Calculated properties

## orthorhombic TaVMn (Imma)
r²SCAN results
D_calc: 11.16 g/cm3
E_coh per atom: 5.46 eV/atom
N(EF): 0.514 per eV per atom

## cubic WRu₂Zn (Fm3̄m)
r²SCAN results
average volume per atom: 14.0 Å^3/atom

## tetragonal MgFeCrO₄ (P4₁22)
r²SCAN results
average volume per atom: 10.2 Å^3/atom

## orthorhombic NaAg₂SbS₄ (I222)
r2SCAN+rVV10 results
net magnetic moment μ: 0.00 μB/atom

## tetragonal PbAu₂S₂ (I4₁/amd)
HSE06 results
computed energy gap: 1.63 eV

## RbMn3O6 (C2/c)
r2SCAN+rVV10 results
remark: the magnetic order is undecided
net magnetic moment μ: 0.20 μB/atom

## PbO2 (Pnma)
r²SCAN results
formation energy: -0.90 eV/atom
lab value: PbO2 (tetragonal, P42/mnm): formation enthalpy -277.4 kJ/mol (298 K)

## monoclinic K₄ZnS₃ (Cm)
r²SCAN results
average volume per atom: 30.6 Å^3/atom